Q: What does r²SCAN+rVV10 give for orthorhombic RbTlS (space group Pnma)?
A: The G-modulus is 11 GPa and the modulus of elasticity is 27 GPa.

Q: What does r²SCAN give for Ti6SnBAs (space group P-6) (no spin)?
A: The G-modulus is 93 GPa and the modulus of elasticity is 229 GPa.

Task: estimate the PBE result for orthorhombic LaScTa2N5 (space group Cmcm).
Answer: G-modulus 131.6 GPa and modulus of elasticity 328 GPa

Task: estimate the PBE result for orthorhombic ZrNbCo (space group Fddd).
Answer: G-modulus 37 GPa and modulus of elasticity 102 GPa

Task: estimate the r²SCAN result for hexagonal YCuGe (space group P6_3/mmc).
Answer: G-modulus 57 GPa and modulus of elasticity 142 GPa

Q: What does r²SCAN+rVV10 give for Cs2BeSiO4 (space group F-43m)?
A: The G-modulus is 66 GPa and the modulus of elasticity is 165 GPa.

Q: What does r²SCAN give for cubic TbRhBi (space group F-43m)?
A: The G-modulus is 38 GPa and the modulus of elasticity is 102 GPa.

Task: estimate the r²SCAN result for β-LiGaO2.
Answer: G-modulus 51 GPa and modulus of elasticity 129 GPa

Q: What does r²SCAN give for cubic La6Al2CN (space group Fm-3m)?
A: The G-modulus is 42.9 GPa and the modulus of elasticity is 105 GPa.

Q: What does r²SCAN give for tetragonal CaSc2GaC (space group P4/mmm)?
A: The G-modulus is 59 GPa and the modulus of elasticity is 142 GPa.

Q: What does PBE give for ZrCrSi (space group P4/nmm)?
A: The G-modulus is 60 GPa and the modulus of elasticity is 155 GPa.

Experiment gives SiO2 (amorphous) a Young's modulus of 70 GPa (293 K). Experiment gives SiO2 (amorphous, fused silica) a shear modulus of 31.2 GPa (listed as c44 of the isotropic solid).
Task: estimate the r²SCAN result for hexagonal SiO2 (space group P6_1).
Answer: G-modulus 38 GPa and modulus of elasticity 75 GPa

Task: estimate the PBE result for rhombohedral LuIr2 (space group R-3m).
Answer: G-modulus 84 GPa and modulus of elasticity 222 GPa

Q: What does r²SCAN give for hexagonal MnNiGa (space group P6_3/mmc)?
A: The G-modulus is 67 GPa and the modulus of elasticity is 174 GPa.

Q: What does r²SCAN give for CaCo4As3 (space group P4/mmm)?
A: The G-modulus is 54 GPa and the modulus of elasticity is 139 GPa.

Q: What does r²SCAN give for Ti3Te (space group I-4)?
A: The G-modulus is 42 GPa and the modulus of elasticity is 112 GPa.

Task: estimate the r²SCAN+rVV10 result for tetragonal Cs2HfHgPo4 (space group I-42m).
Answer: G-modulus 10.9 GPa and modulus of elasticity 27.4 GPa

Task: estimate the PBE result for orthorhombic Zr3Si2B4 (space group Immm).
Answer: G-modulus 130 GPa and modulus of elasticity 313 GPa

Q: What does r²SCAN give for tetragonal Os2VAl (space group P4/mmm)?
A: The G-modulus is 159 GPa and the modulus of elasticity is 402 GPa.

Task: estimate the r²SCAN result for tetragonal NiRhZnGa (space group I-4m2).
Answer: G-modulus 64 GPa and modulus of elasticity 173 GPa

Task: estimate the r²SCAN result for rhombohedral ScCu4B (space group R3m).
Answer: G-modulus 70 GPa and modulus of elasticity 182 GPa

Task: estimate the r²SCAN result for cubic SrYb (space group Fd-3m).
Answer: G-modulus 8 GPa and modulus of elasticity 20 GPa

Task: estimate the r²SCAN result for hexagonal TiPdBe2 (space group P6_3/mmc).
Answer: G-modulus 63 GPa and modulus of elasticity 166 GPa

Q: What does r²SCAN give for tetragonal Ni2ZnAl (space group P4/mmm)?
A: The G-modulus is 56 GPa and the modulus of elasticity is 151 GPa.

Task: estimate the r²SCAN result for B2 ThTe.
Answer: G-modulus 54.4 GPa and modulus of elasticity 135 GPa

Q: What does r²SCAN give for rhombohedral Pt3Zn2S2 (space group R-3m)?
A: The G-modulus is 38 GPa and the modulus of elasticity is 102 GPa.

Task: estimate the r²SCAN result for CsCl-type YCu.
Answer: G-modulus 37 GPa and modulus of elasticity 96 GPa

Q: What does r²SCAN give for ScMgPtAu (space group F-43m)?
A: The G-modulus is 38 GPa and the modulus of elasticity is 104 GPa.

Q: What does r²SCAN give for hR24-WB3?
A: The G-modulus is 254 GPa and the modulus of elasticity is 594 GPa.

Q: What does PBE give for Be2MnN2 (space group C2/c)?
A: The G-modulus is 104.2 GPa and the modulus of elasticity is 259 GPa.

Q: What does r²SCAN+rVV10 give for tetragonal ordered Hg0.5Cd0.5Se (space group I-42d)?
A: The G-modulus is 14 GPa and the modulus of elasticity is 37 GPa.

Task: estimate the r²SCAN result for tetragonal KRh2Te2 (space group I4/mmm) (spin-restricted).
Answer: G-modulus 13 GPa and modulus of elasticity 36 GPa